HgCdZn2Te4 in P-42m, no. 111 was studied in Stillinger-Weber (force field), where its softest optical mode frequency at q = 0 (negative if unstable) equals 65.00 1/cm. Zn2AsBr in R-3m, no. 166 was studied in MACE-MPA-0 (machine-learned potential), where its softest optical mode frequency at q = 0 (negative if unstable) equals -64.75 1/cm. A freestanding sheet of GeBi2Te4 (biaxially strained in plane by +2%) was studied in DFT (PBEsol), where its softest optical mode frequency at q = 0 (negative if unstable) equals 30.95 1/cm. Within RPBE, MgAlCH in P4/mmm (-1.5% uniaxial strain along [110]) is found to have a softest optical mode frequency at q = 0 (negative if unstable) of 186.7 1/cm. orthorhombic zinc silicon nitride (+2% biaxial strain parallel to (010)) was studied in DFT (PBE), where its softest optical mode frequency at q = 0 (negative if unstable) equals 136.7 1/cm, its mean clamped-ion dielectric constant equals 5.228 and its mean long-wavelength refractive index equals 2.286. As measured, ZnSiN2 (Pna21) has a refractive index of 2.179 (film, at 676.4 nm, in the basal plane, TE min guided mode, assumed to be n_x). Within DFT (PBE), TiSiC2 in P63mc (-3% uniaxial strain along [0001]) is found to have a softest optical mode frequency at q = 0 (negative if unstable) of 91.27 1/cm, a mean clamped-ion dielectric constant of 12.51 and a mean long-wavelength refractive index of 3.538. Within PET-OMat-S (machine-learned potential), TiHfN2 in P4/mmm, no. 123 (-1.5% biaxial strain parallel to (001)) is found to have a softest optical mode frequency at q = 0 (negative if unstable) of 193.9 1/cm. Within DFT (PBEsol), GaYO3 in P63/mmc, no. 194 is found to have a softest optical mode frequency at q = 0 (negative if unstable) of 90.06 1/cm. TaLi2PO6 in P4/m, no. 83 (at 8 gigapascals) was studied in DFT (PBE), where its softest optical mode frequency at q = 0 (negative if unstable) equals -501.7 1/cm. Within MACE-MPA-0 (machine-learned potential), LiNa2SbO4 in P-6m2, no. 187 (-1% biaxial strain parallel to (0001)) is found to have a softest optical mode frequency at q = 0 (negative if unstable) of 96.83 1/cm. Within PET-OMat-S (machine-learned potential), Pb2SSe in Pmm2, no. 25 is found to have a softest optical mode frequency at q = 0 (negative if unstable) of -38.32 1/cm. Within SevenNet-0 (machine-learned potential), SnBi2MnO6 in Cm, no. 8 is found to have a softest optical mode frequency at q = 0 (negative if unstable) of -62.28 1/cm.